r²SCAN run on anatase-type ZrO2 in I41/amd finished: density ρ = 4.75 g cm⁻³, E_coh = 7.48 eV atom⁻¹; vs measured: ZrO2 (phase not stated): cohesive energy 7.7 eV per atom (heat of atomization, solid oxide); ZrO2 (α, P21/c): density 5.68 g/cm³
r2SCAN+rVV10 run on Tl2SnS3 in C2/m finished: total magnetic moment per atom = 0.00 μ_B/atom
HSE06 run on Mo2Sb3BO12 in C2/c finished: theoretical E_gap = 3.48 eV
r²SCAN run on NaLaCd2O4 in C2/c finished: conduction-band density of states effective mass = 0.37 mₑ, effective electron mass m_n* in the direction of lowest mass = 0.35 mₑ, maximum directional electron effective mass = 0.43 mₑ, interband spacing to the next-higher band at the electron band edge = 2.83 eV, m*_DOS,h = 3.39 mₑ, lowest hole effective mass in any crystal direction = 1.32 mₑ
r²SCAN run on TaNiH in Cmc21 finished: total magnetic moment per atom = 0.00 μ_B/atom
r²SCAN run on CuGaGe2P4 in I-42m finished: density ρ = 4.32 g cm⁻³, decomposition energy (negative if stable) = 15 meV atom⁻¹, E_coh = 3.74 eV atom⁻¹
r²SCAN run on NaCuO2 in Cmcm finished: total magnetic moment per atom = 0.00 μ_B/atom
r2SCAN+D4 run on NbSCl in R3m finished: minimum VB1–VB2 splitting over states near the VBM = 2.53 eV, lowest hole effective mass in any crystal direction = 0.94 mₑ, hole effective mass in the heaviest direction = 1.14 mₑ, energy separation to the next band at the valence band maximum = 2.62 eV, avg. intralayer hole eff. mass = 0.94 mₑ